{"compound": "OH-covered a-InGaZnO4 with 6.9 OH nm⁻²", "system": "reaction O-MoF5* + H2O → O-MoF4(OH)* + HF (co-reactant's ligand exchange; following O-H* + MoF6 → O-MoF5* + HF; the grafted Mo is bonded to one O and one OH of the surface), 1.16 nm² surface cell", "method": "r2SCAN+rVV10", "remark": "one patch of a glass that a learned potential made", "zero-point correction to E_ads before reaction [eV]": 0.10, "ZPE(separated products) − ZPE(separated reactants) [eV]": -0.01}
{"compound": "P42/mnm bct ZnO (100) film, free-standing, 6 cation layers", "system": "hkl for a 5.5 × 5.5 × 3.3 Å cell, 2×1 in-plane cell, +2 H2O per face per 36 Å²", "method": "one-shot HSE06 on r2SCAN+rVV10 orbitals and geometries", "remark": "the same calculation in r2SCAN+rVV10 missed its lab check", "surface energy σ (mean of both faces, relative to the crystal and free H2O at 0 K) [J/m^2]": -0.13, "ΔE_ads per H2O vs. the bare slab (exothermic if negative) [eV]": -0.892}
{"compound": "rutile O2Ti", "space_group": "P4_2/mnm, #136", "system": "Mo at the Ti position, charge -1, spin 3/2, about D2h symmetry, nucleus: Mo with 6 O at 2.05 to 2.06 Å, part of the defect and with the most spin", "method": "r2SCAN on HSE06 geometries", "remark": "transition-metal guests' couplings missed their lab check; the orbital term is left out, and may be large", "a_iso for molybdenum-95 [MHz]": 72.4, "molybdenum-95 axial hyperfine coupling b (A∥ = a + 2b) [MHz]": 0.74}
{"compound": "reaction Ru(chd)(CO)3* → Ru(cyclo[CH2CHCHCHCHCH])(CO)3* + H* on Al-terminated RuAl(100) precovered with 1.9 CH3CH(CH2)CH3 per nm²", "system": "1.61 nm² cell, chd: 1,3-cyclohexadiene", "method": "RPBE//rev-vdW-DF2", "remark": "the reactant is unbound in this method, so this means little", "barrier height from the adsorbed reactant to the transition state [eV]": 1.34}